[PET-OMAD-S (machine-learned potential)] NbTa5N6 (I4/mmm) (remark: doubtful: the cell and its end members may not have kept one structure): NbN–TaN mixing energy (Pm-3m endmembers as reference) = -1.515 meV per atom